According to DFT (PBEsol), Cd substituting for Al (3-fold site) in YAl3C3 [P63/mmc] (1 in 24) has a substitution energy of 3.90 eV.
According to DFT (PBEsol), tetragonal ordered Mn₂FeGe₀.₅Si₀.₅ [P4̄m2] (remark: doubtful) has a lattice constant a of 3.959 Å, a lattice constant c of 5.610 Å, a density of 8.159 g/cm³, a mean distance to the nearest neighbour of 2.419 Å and a mean distance from Ge to its 8 nearest neighbours of 2.441 Å.
According to PBEsol+SOC, tetragonal BaCo₂Ge₂ [I4/mmm] has a density of states within about 0.2 eV of the Fermi level of 0.398 states/eV per atom.
According to r²SCAN-L, rhombohedral Ca₂RhZn₃ [R3̄m] has a density of states within about 0.4 eV of the Fermi level of 0.591 states/eV per atom.
According to HSE06 hybrid DFT, a neutral As vacancy (site 2 of 5) in Ga6Al2P3As5 [Pm] (32-atom cell, from the pure elements) (remark: doubtful: it includes the strain energy of another functional's geometry) has a formation energy of 4.07 eV.
According to HSEsol, a Co dopant on a Cu site in trigonal Rh₂Cu [P3̄m1] (on 1 of 9 sublattice sites) has a largest spin moment on one atom of 2.573 μB.
According to r2SCAN meta-GGA, an O dopant on a C site in hexagonal Ta₃CN₂ [P6̄m2] (on 1 of 8 sublattice sites) has a lattice constant a of 2.965 Å, a lattice constant c of 17.29 Å, a mean distance from the doped site to its 6 nearest neighbours of 2.275 Å and a change in volume per atom of -0.248 %.
According to DFT (PBEsol), orthorhombic Hf₃V₃Ag₄ [Amm2] has a formation energy of 0.03 eV/atom.
According to r2SCAN meta-GGA, neutral antisite Ca on the Pt sublattice (next to 2 Ca and 5 La) in orthorhombic CaLa₃Pt₂ [Pmc2₁] (24-atom host supercell) has a density of states within about 0.4 eV of the Fermi level of 0.925 states/eV per atom.
According to DFT (PBEsol), In5CN4 [I4/m] has a calculated band gap of 0.00 eV.
At the r²SCAN+SOC level, the (100) surface of Y4SiGeS2 [I-4m2] (5.6 Å film) shows a work function of 3.54 eV.
At the DFT (PBEsol) level, Fe substituting for Co in CoPt3 [P-6m2] (1 in 9) shows a lattice constant a of 2.713 Å, a lattice constant c of 8.907 Å, a mean distance from the doped site to its 12 nearest neighbours of 2.661 Å and a change in volume per atom of 0.149 %.
According to DFT (PBEsol), trigonal BaSr₂FeSn₂O₉ [P3̄m1] has a volume of 12.9 Å³/atom.
According to PBEsol+D3(BJ), an Au dopant on a Zn site (site 2 of 5) in trigonal MgZn₅Te₆ [P3m1] (on 1 of 15 sublattice sites) (remark: doubtful) has a net spin moment of the cell of 0.000 μB and a largest spin moment on one atom of 0.000 μB.
At the EV93 level, the (100) surface of NpCu2Ge2 [I4/mmm] (8.0 Å film) shows a net magnetic moment of 0.88 μB/atom.
According to DFT (PBEsol), tetragonal Sc₃ZnGa₂ [P4/mmm] has a density of states within about 0.4 eV of the Fermi level of 0.574 states/eV per atom.
At the DD-r²SCANH level, neutral antisite Ni on the As sublattice in triclinic NiBiAsO₅ [P1̄] (32-atom host supercell) shows a calculated gap between filled and empty levels of 1.715 eV, a net spin moment of the cell of 9 μB and a largest spin moment on one atom of 1.979 μB.
At the MS-B86bl level, a (110)-oriented surface of tetragonal Ta₄WRu [P4/mmm] (film thickness 9.0 Å) (remark: doubtful: it includes the strain energy of another functional's geometry) shows a surface energy of 2.85 J/m2.
At the r2SCAN meta-GGA level, a neutral Hf vacancy (site 1 of 3) in monoclinic Hf₅ZrN₅ [C2/m] (44 atoms per supercell, pure elements as reference) shows a formation energy of 2.19 eV.
At the DFT-LDA level, tetragonal ZrCu₂Si₂ [I4/mmm] shows a density of states within about 0.2 eV of the Fermi level of 0.259 states/eV per atom.
According to DFT (PBEsol), a neutral Sb vacancy (9-fold site) in orthorhombic ZrSb [Cmcm] (36-atom host supercell) has a density of states within about 0.4 eV of the Fermi level of 0.677 states/eV per atom.
At the DFT (PBEsol) level, rhombohedral Mg₂FeTaO₆ [R3] (remark: not the ground state) shows a calculated widest gap near the Fermi level of 0.831 eV and a calculated gap between filled and empty levels of 0.831 eV.
According to DFT (PBEsol), a (001)-oriented surface of monoclinic Cr₂Rh₃Pt₄ [C2/m] (film thickness 15.3 Å) (remark: not the ground state) has a density of states within about 0.2 eV of the Fermi level of 1.412 states/eV per atom, a spin polarisation near the Fermi level of 16.32 % and a largest spin moment on one atom of 2.047 μB.
According to HSE06 hybrid DFT, a neutral Te interstitial in rhombohedral ordered Cd₀.₇₅Zn₀.₂₅S₀.₂₅Te₀.₇₅ [R3m] (32 atoms per supercell, pure elements as reference) has a formation energy of 1.71 eV.
According to HSE06 hybrid DFT, a (010)-oriented surface of monoclinic SrRuSi₂ [P2₁/m] (film thickness 8.1 Å) has a work function of 3.34 eV.
At the MACE-MPA-0 (machine-learned potential) level, Ag4CdGe2S7 [Cc] shows a formation energy of -0.30 eV/atom.
According to SevenNet-0 (machine-learned potential), Ca4La2As3O2 [I4/mmm] has a formation energy of -1.96 eV/atom.
At the DFT (PBEsol) level, orthorhombic RuInPb [Imma] shows a calculated band gap of 0.00 eV.
According to r2SCAN meta-GGA, the (100) surface of Nb2RhCo2 [P4/mbm] (13.5 Å film) has a density of states within about 0.2 eV of the Fermi level of 0.896 states/eV per atom.
At the DFT (PBEsol) level, orthorhombic Ti₂MnPd₃Cd₂ [Fmmm] (remark: doubtful: the cell and its end members may not have kept one structure) shows an energy of mixing from TiMn2Cd and TiPd2Cd in the P4/mmm structure of 29.82 meV/atom.
According to HSE06+D3(BJ), a neutral Br interstitial in triclinic ZrSe₂Br₂ [P1̄] (30-atom host supercell) has a calculated gap between filled and empty levels of 0.770 eV, a net spin moment of the cell of 1 μB and a largest spin moment on one atom of 0.310 μB.
At the BEEF-vdW level, a neutral Al vacancy (site 4 of 8) in monoclinic ordered AlP₀.₁₂₅As₀.₆₂₅Sb₀.₂₅ [Cm] (32-atom host supercell) shows a calculated widest gap near the Fermi level of 0.718 eV and a calculated gap between filled and empty levels of 0.000 eV.